Calculated properties

optB88-vdW//r2SCAN+rVV10 gives an inhibitor layer of hexamethyldisilazane (bound by SiMe3(NHSiMe3) + H* → SiC3H9* + SiC3H11N) on methylated amorphous SiO2 (a model of SiOCH), with 2.8 Si-CH3 and 1.4 OH per nm² (1.45 nm² cell) (remark: r2SCAN+rVV10 missed its lab check on layers' densities and losses; another form might fill its gaps; one patch of a glass that a learned potential made; the slab may have a lower form) a number of molecules per unit area at saturation (until sites run out or further molecules gain over 0.5 eV less than the first) of 0.7 molecules per nm².
r2SCAN+rVV10 gives an inhibitor layer of (tert-butyl)(dimethylamino)dimethylsilane (bound by SiMe2(tBu)(NMe2) + H* → SiC6H15* + C2H7N) on a-HfO2 slab with 6.7 surface OH per nm² (1.19 nm² cell) (remark: this method missed its lab check on layers' densities and losses; one patch of a glass that a learned potential made; this layer may not form) a number of molecules per unit area at saturation (until sites run out or further molecules gain over 0.5 eV less than the first) of 1.7 molecules per nm².
optB88-vdW//r2SCAN+rVV10 predicts that an inhibitor layer of acetic acid (bound by AcOH → C2H3O2* + ½ H2) on bare Ru(0001) (1.57 nm² cell) (remark: r2SCAN+rVV10 missed its lab check on layers' densities and losses) has a number of molecules per unit area at saturation (until sites run out or further molecules gain over 1.2 eV less than the first) of 7.6 molecules per nm².
r2SCAN+rVV10 gives an inhibitor layer of aniline (bound by aniline → aniline*) on amorphous Al2O3 with 7.2 × 10¹⁴ F atoms/cm² (1.11 nm² cell) (remark: this method missed its lab check on layers' densities and losses; one more molecule would fit; one patch of a glass that a learned potential made; the slab has a lower form) a number of molecules per unit area at saturation (until sites run out or further molecules gain over 0.5 eV less than the first) of 0.9 molecules per nm².
RPBE//r2SCAN+rVV10 predicts that an inhibitor layer of aniline (bound by aniline → C6H6N* + ½ H2) on bare Cu(111) (1.48 nm² cell) (remark: r2SCAN+rVV10 missed its lab check on layers' densities and losses; the full layer is unfavourable at 200 °C and 100 Pa) has a number of molecules per unit area at saturation (until sites run out or further molecules gain over 0.5 eV less than the first) of 4.0 molecules per nm².
r2SCAN+rVV10 gives an inhibitor layer of p-toluidine (bound by toluidine → C7H8N* + ½ H2) on clean (110) surface of tungsten (1.48 nm² cell) (remark: this method missed its lab check on layers' densities and losses) a number of molecules per unit area at saturation (until sites run out or further molecules gain over 2.0 eV less than the first) of 2.0 molecules per nm².
ωB97M-V//r2SCAN+rVV10 gives an inhibitor layer of trimethoxy(phenyl)silane (bound by SiPh(OMe)3 + H* → SiC8H11O2* + CH4O) on amorphous Si3N4 surface with 4.3 NH2 nm⁻² and 4.3 NH nm⁻² (1.16 nm² cell) (remark: r2SCAN+rVV10 missed its lab check on layers' densities and losses; one patch of a glass that a learned potential made; the slab has a lower form; this layer may not form) a number of molecules per unit area at saturation (until sites run out or further molecules gain over 0.5 eV less than the first) of 1.7 molecules per nm².
RPBE//r2SCAN+rVV10 predicts that an inhibitor layer of (diethylamino)trimethylsilane (bound by SiMe3(NEt2) → C4H10N* + SiC3H9*) on clean (110) surface of molybdenum (1.54 nm² cell) (remark: r2SCAN+rVV10 missed its lab check on layers' densities and losses) has a number of molecules per unit area at saturation (until sites run out or further molecules gain over 0.9 eV less than the first) of 1.3 molecules per nm².